According to DD-PBE0 on HSE06 geometries, a substitutional carbon impurity at the oxygen site in corundum (Al2O3) (charge +3, spin 1/2, about C1 symmetry, nucleus: Al with 5 O at 1.76 to 2.07 Å and 1 C at 2.16 Å, 2.16 Å from the atom with the most spin) (remark: the sign means little, as η is near 1) has a quadrupole coupling eQVzz/h of ²⁷Al of 5.71 MHz. At the r2SCAN on HSE06 geometries level, interstitial oxygen in 2H-AlN (charge -1, spin 1/2, about Cs symmetry, nucleus: Al with 4 N at 1.84 to 1.89 Å, 3.68 Å from the atom with the most spin, mean of 2 alike) (remark: this charge is never the stable one) shows a quadrupole coupling eQVzz/h of ²⁷Al of -2.50 MHz and a net spin on the atom (in its Voronoi cell) of 0.006 electrons.